Simulation summary

At the r2SCAN+SOC level, SrCaSi4 (I-4m2) shows a calculated band gap of 0.00 eV.

According to TPSS, Ca4GeTe2S3 (C2) has a calculated band gap of 1.84 eV.